Simulation summary

NiCuSb2 (space group P-3m1) | PET-OMAD-S (machine-learned potential) (remark: without LO-TO splitting) | highest zone-center phonon 232 cm⁻¹
CsMgBr3 (space group P63/mmc), constrained to the CsMgI3 lattice | GGA-PBEsol (remark: without LO-TO splitting) | highest zone-center phonon 283 cm⁻¹